{"compound": "Pd_6/m-HfO2(-111) with 2.3 terminal OH/nm² and 2.3 bridging OH/nm²", "system": "lowest-energy isomer identified, without surface reaction", "method": "r2SCAN+rVV10", "remark": "this method missed its lab check", "binding energy per atom against isolated adatoms (positive if bound) [eV]": 0.26, "energy to detach one atom as an isolated adatom [eV]": 0.74, "binding energy per atom against free atoms (positive if bound) [eV]": 2.98, "energy to split into adsorbed clusters of 4 and 2 atoms [eV]": 1.40, "energy to split into adsorbed clusters of 3 and 3 atoms [eV]": 2.43}
{"compound": "the reaction TiCl4* → TiCl3* + Cl* on Al-terminated Al3Ti(110) precovered with 17.1 Al per nm²", "system": "1.4 nm² cell", "method": "rev-vdW-DF2", "remark": "DFT didn't follow the whole path", "Ti-Cl distance in the transition state (breaking bond) [Å]": 2.47, "magnitude of the transition state's imaginary frequency (rigid slab) [cm-1]": 26, "net Bader charge on the adsorbate in the transition state [e]": -0.74}
{"compound": "C-type Y2O3", "system": "cobalt substitutional on yttrium (CoY), yttrium site having 6 oxygen neighbours, mean distance 2.28 Å, excess of spin-up over spin-down worth 6 μB at charge +2 and 5 μB at charge +1, charge +1 relaxed to a metastable form", "method": "r2SCAN", "remark": "the same atoms are lower as another defect; the spin is unsure; one charge would lose its carrier to a band", "mass-weighted displacement ΔQ between the charge states (+2/+1) [amu^½ Å]": 2.17, "largest displacement of an atom between the charge states (+2/+1) [Å]": 0.12}
{"compound": "amorphous In-Ga oxide (In:Ga = 1:2)", "system": "H atom (neighbours Ga at 1.54 Å (which has 3 O), Ga at 1.94 Å (5 O); nearest O at 2.34 and 2.57 Å) at an O vacancy holding one H (charge 0; as H on metal; the missing O was bonded to 1 In and 2 Ga; nearest metals Ga at 1.7 Å, Ga at 1.9 Å, Ga at 3.0 Å, Ga at 3.2 Å and In at 3.3 Å)", "method": "r2SCAN", "remark": "a learned potential made the glass; it may ionize in a larger cell; this form is never the stable one in HSE06", "net s spin on the atom (in its PAW sphere) [electrons]": 0.001}
{"compound": "Si", "system": "zinc substitutional neighboring the nickel interstitial (Zn(Si)–Ni(i)), charge 0, spin 1, about C3v symmetry, nucleus: Si with 3 Si at 2.34 to 2.36 Å, 1 Ni at 2.49 Å and 1 Zn at 2.51 Å, 2.49 Å from the atom with the most spin, mean of 3 alike", "method": "r2SCAN on HSE06 geometries", "remark": "the ground state is unsure; the isotropic part lacks core polarization", "isotropic ²⁹Si hyperfine coupling a [MHz]": -41.2, "axial ²⁹Si hyperfine coupling b (A∥ = a + 2b) [MHz]": -9.93}
{"compound": "SiH3N(CH3)2* splitting into N(CH3)2* and SiH3* on the (112) facet of tetragonal WSi2, Si-terminated, with 18.5 W per nm² preadsorbed", "system": "supercell area of 1.24 nm²", "method": "rev-vdW-DF2", "remark": "the barrier may be too high, as the path starts above the reactants' lowest state; the layer is metastable; further bonds break past the saddle", "N-Si distance in the transition state (breaking bond) [Å]": 2.23, "magnitude of the transition state's imaginary frequency (rigid slab) [cm-1]": 161, "net Bader charge on the adsorbate in the transition state [e]": -0.93, "zero-point correction to the forward barrier [eV]": -0.04}
{"compound": "AlN", "system": "sulfur substitutional on nitrogen (SN), charge 0, spin 1/2, about Cs symmetry, nucleus: N with 4 Al at 1.85 to 1.90 Å, 3.29 Å from the atom with the most spin", "method": "PBEsol on HSE06 geometries", "isotropic ¹⁴N hyperfine coupling a [MHz]": 31.2, "axial ¹⁴N hyperfine coupling b (A∥ = a + 2b) [MHz]": 1.60, "quadrupole coupling eQVzz/h of ¹⁴N [MHz]": -0.06, "net spin on the atom (in its Voronoi cell) [electrons]": 0.050}
{"compound": "porous OSG (SiCOH) network of composition Si27C18O45H54 with three Si atoms for every two methyl groups", "system": "reaction Si-CH3 + HBr → Si-Br + CH4 of one molecule with one Si-CH3 bond, scission of one 1.84 Å bond chosen for its low-lying transition state, with 3 O and 1 C around the attacked silicon and 3 H and 1 Si around the leaving carbon, whose other bonds lie 111°, 111° and 112° from it", "method": "r2SCAN+rVV10", "remark": "not checked against measurements; the glass is a bond-switching model", "energy of the molecule beside the bond before it reacts (relative to the free gas and the empty glass) [eV]": -0.42}
{"compound": "Ru", "space_group": "P63/mmc", "system": "Ti-P pair (Ti on Ru's site and P on Ru's site), 96-site supercell, 2.78 Å apart, on lattice sites 2.71 Å apart, sharing 4 host neighbours", "method": "r2SCAN", "shortest P-Ru distance [Å]": 2.56, "displacement of P off the lattice site [Å]": 0.14}
{"compound": "second transition state in the aqueous oxidation of the Ge-Ge bond of Ge(OH)F2-GeH3 (a cluster model of germanium) by H2O2", "system": "3 further explicit waters, etchant at 1 mol/L, multistep oxidation; at this point: H transfer", "method": "B3LYP-D4/C-PCM", "Ge-Ge distance (bond to the leaving group) [Å]": 4.994, "magnitude of the imaginary frequency [cm-1]": 589}
{"compound": "MoOCl4(ads) → MoCl4(ads) + O(ads) on Mo(321) at a NH precoverage of 10.8 nm⁻²", "system": "supercell area of 1.11 nm²", "method": "r2SCAN+rVV10//rev-vdW-DF2", "remark": "the same calculation in rev-vdW-DF2 missed its lab check on clean surfaces' barriers; the layer rearranges into a higher form than its reference, and a lower one may exist; only an estimate, as no saddle converged", "energy of the transition state relative to the gas-phase reactant [eV]": -3.95}
{"compound": "GaN", "space_group": "P6_3mc", "system": "cleavage fracture on a (10-10) plane decorated with Y_Ga substitutional defects, wurtzite, 1.51 Y atoms/nm² (1 per 4 primitive surface cells), charge-neutral supercell, cleavage across an interlayer spacing of 1.84 Å, both faces terminated by Ga and N, Y in the bulk before cleavage", "method": "r2SCAN", "Bader charge of Y [e]": 2.00, "shortest Y-N distance [Å]": 2.183, "expansion normal to the sheet [Å]": 0.11}